DFT results

PBE0@PBE gives InAlN2 (P3m1) a calculated band gap of 2.29 eV. Measurements on Al0.5In0.5N (alloy, wurtzite, P63mc) find an optical gap of 2.56 eV (film, sputtered on sapphire, degenerate n-type 10^20-10^21 cm-3, Burstein-Moss shifted).
PBE predicts that Ba2AlNbO6 (P4/mmm) (on the lattice of Pb2AlNbO6) (remark: doubtful) has a calculated band gap of 0.32 eV.